First-principles data

Formula & Symmetry & Case & Functional & Remark & Substitution energy [eV] \\
\hline
monoclinic AuAgSn$_4$ & C2/m & As-on-Sn substitution, 1/16 substitution & LDA & doubtful: it includes the strain energy of another functional's geometry & 0.52 \\
tetragonal CdSiP$_2$ & I-42d & Se-on-Cd substitution, 1/10 substitution & r2SCAN+rVV10 & - & 2.26 \\
Zr5Si3 & Fmmm & Al substituting for Si (9-fold site), 1 in 12 & r2SCAN & - & 1.39 \\
Hf2Sn2S3Se5 & P3m1 & As substituting for Se (site 3 of 5), 1 in 15 & LDA & doubtful: it includes the strain energy of another functional's geometry & 1.95 \\
tetragonal ZnIr$_2$Se$_4$ & I4$_1$/amd & Sb-on-Se substitution, 1/16 substitution & SevenNet-l3i5 (machine-learned potential) & - & 0.33 \\
tetragonal WFeIr$_6$ & P4/mmm & Au-on-Ir substitution (site 2 of 2), 1/24 substitution & PBEsol & - & 1.13 \\
MgB4 & Pnma & Li substituting for B (5-fold site), 1 in 32 & LDA & - & 3.55 \\
HfZrTaSi6 & P2 & Nb substituting for Ta, 1 in 4 & MACE-MPA-0 (machine-learned potential) & - & -0.22 \\
Rb2PdI6 (rubidium palladium iodide) & Fm-3m & Cs_Rb, 1/8 substitution & r2SCAN+rVV10 & - & -0.27 \\
trigonal HfNbTe$_4$ & P-3m1 & Al-on-Nb substitution, 1/4 substitution & rVV10 & - & 0.45 \\
4Hc-TaSe$_2$ & - & W-on-Ta substitution (site 1 of 2), 1/12 substitution & r2SCAN+D3(BJ) & - & 1.07 \\
cubic CaSiO3 perovskite & Pm-3m & Gd substituting for Ca, 1 in 8 & MACE-MPA-0 (machine-learned potential) & - & 0.20 \\
AgCu3Al6 & P3m1 & Si substituting for Al (site 2 of 6), 1 in 18 & PET-OMat-S (machine-learned potential) & - & 0.84 \\
tetragonal Ga$_4$PAs$_3$ & P-4m2 & N-on-P substitution, 1/4 substitution & r2SCAN+D4 & - & 1.27 \\
orthorhombic Zr$_5$SnGe$_2$ & Fmmm & Zn-on-Sn substitution, 1/4 substitution & WC & doubtful: it includes the strain energy of another functional's geometry & 1.65 \\
tetragonal Fe$_3$Co$_5$ & P4mm & Ga-on-Co substitution (site 1 of 5), 1/20 substitution & r2SCAN+rVV10 & doubtful: it includes the strain energy of another functional's geometry & 0.13 \\
alpha-BiSeO$_3$Cl & - & Te-on-Se substitution, 1/4 substitution & mBEEF & doubtful: it includes the strain energy of another functional's geometry & -0.76 \\
rhombohedral Na$_2$LaO$_6$I & R-3 & Cl-on-O substitution, 1/18 substitution & r2SCAN+D3(BJ)-ATM & doubtful: it includes the strain energy of another functional's geometry & 1.21 \\
hexagonal TiCu$_3$Al$_2$ & P6$_3$/mmc & In-on-Al substitution, 1/12 substitution & HSE06 & doubtful: it includes the strain energy of another functional's geometry & 0.74 \\
InSnTe & - & Ga substituting for Sn in a sheet, 1 in 8 & PBEsol & - & 0.15 \\
D022 VAl$_3$ & I4/mmm & Li-on-vanadium substitution, 1/9 substitution & r2SCAN & - & 1.56 \\
GeP & - & Si-on-P substitution in a sheet, 1/24 substitution & r2SCAN+SOC & doubtful: it includes the strain energy of another functional's geometry & 1.59 \\
infinite-layer CaCuO$_2$ & - & Sc-on-Cu substitution, 1/8 substitution & PBEsol & - & -5.07 \\
L12 Ni$_3$Ge & - & Mo-on-Ge substitution, 1/8 substitution & SevenNet-0 (machine-learned potential) & - & 0.70 \\